alpha-GaN, Fe_i center, charge +2, spin 2, about Cs symmetry, nucleus: N with 1 Fe at 1.93 Å and 4 Ga at 1.99 to 2.20 Å, 1.93 Å from the atom with the most spin by DFT-HSE06 → smallest-magnitude principal value of the ¹⁴N hyperfine tensor 4.21 MHz, nitrogen-14 hyperfine interaction tensor eigenvalue with the middle absolute value 4.53 MHz, largest-magnitude principal component of the nitrogen-14 hyperfine interaction 4.89 MHz, core spin-polarisation contribution to the ¹⁴N Fermi contact term -2.17 MHz